Simulation summary

Zr3Au3Cu2 (P-62m), (10-10) surface, 11.9 Å film by DFT-r2SCAN → average nearest-neighbor distance 2.631 Å, distance between the top and bottom atomic planes of the slab 10.38 Å, shortest nearest-neighbor distance 2.528 Å
Fe4Co3PtNi2 (P4mm), (110) surface, 4.0 Å film by DFT-PBEsol (remark: doubtful) → total magnetic moment per atom 1.81 μB/atom
ZrCr3Mo3P4 (P-6m2) by DFT-r2SCAN → total magnetic moment per atom 0.75 μB/atom
CaAuAl4Ge2 (R-3m) by DFT-PBEsol → D(E) averaged from about 0.4 eV below to about 0.4 eV above E_F 0.199 states/eV per atom
B5N2PAs2 (Cm), neutral V_N center (site 1 of 2), 30-atom cell by r²SCAN+rVV10 → cell spin magnetic moment 1 μ_B, largest local magnetic moment (spin contribution) 0.201 μ_B
VRh3 (P63/mmc), (0001) surface, 12.8 Å film by DFT-r2SCAN → vacuum work function 5.05 eV
CaPt3P (I4mm) by PET-OMat-S (machine-learned potential) (remark: without LO-TO splitting) → ω_max(Γ) 436 cm^-1
ScCu2Al (Fm-3m), (110) surface, 8.7 Å film by SOGGA → D(E) averaged from about 0.2 eV below to about 0.2 eV above E_F 0.561 states/eV per atom